Computed values

MgTi2O4 [Cmcm] was studied in r²SCAN, where its V/N equals 10 Å3/atom.